| compound | symmetry | case | method | remark | result |
|---|---|---|---|---|---|
| Eu1 Ge1 Mg1 | Pnma, #62 | - | r2SCAN | - | energy given off on taking up O2 11.16 eV per molecule; mass that the first step takes up as O2 6.4 % |
| Cu1 Ir1 Te2 | P3m1, #156 | - | r2SCAN+D4 | the crystal is unstable | energy given off on taking up O2 5.13 eV per molecule |
| Bi2 S11 | P-1, #2 | - | r2SCAN | the crystal is unstable | energy given off on taking up O2 3.89 eV per molecule |
| As2 Cd1 | I4122, #98 | - | r2SCAN | - | energy given off on taking up O2 4.51 eV per molecule; mass that the first step takes up as O2 12.2 % |
| Ho2 Ni1 Pt7 | Pmm2, #25 | - | r2SCAN | the crystal is unstable | energy given off on taking up O2 9.70 eV per molecule |
| Ag3 Cs3 Sb2 | R-3m, #166 | - | r2SCAN+rVV10 | - | energy given off on taking up O2 5.98 eV per molecule; mass that the first step takes up as O2 2.5 % |
| K2SbAs3Te2 | P21/m | - | r2SCAN+rVV10 | the crystal is unstable | energy given off on taking up O2 5.15 eV per molecule |
| γ′-Fe4C | - | species: O2 | r2SCAN | - | energy given off on taking up O2 5.74 eV per molecule; mass that the first step takes up as O2 36.2 % |
| CsAcHgTe3 | Cmcm | - | r2SCAN | - | energy given off on taking up O2 6.50 eV per molecule; mass that the first step takes up as O2 1.7 % |
| K1 Rh1 S6 Sn2 | P-31m, #162 | - | r2SCAN | - | energy given off on taking up O2 4.04 eV per molecule; mass that the first step takes up as O2 16.8 % |
| Ag1 Cs2 Nb1 S4 | Fddd, #70 | - | r2SCAN+rVV10 | the crystal is unstable | energy given off on taking up O2 4.89 eV per molecule |
| Cu3Zn2In3S8 | P-4 | - | r2SCAN | - | energy given off on taking up O2 3.87 eV per molecule; mass that the first step takes up as O2 11.7 % |
| As4 K4 Ra2 Sn1 | P63cm, #185 | - | r2SCAN+rVV10 | - | energy given off on taking up O2 6.93 eV per molecule; mass that the first step takes up as O2 6.2 % |
| Cs2 Hg3 Te4 | Ibam, #72 | - | r2SCAN+rVV10 | - | energy given off on taking up O2 3.61 eV per molecule; mass that the first step takes up as O2 1.7 % |
| RbGaGe2S6 | P1 | - | r2SCAN+rVV10 | - | energy given off on taking up O2 4.32 eV per molecule; mass that the first step takes up as O2 24.3 % |
| MgHg2 | Pnma | - | r2SCAN | - | energy given off on taking up O2 10.99 eV per molecule; mass that the first step takes up as O2 3.8 % |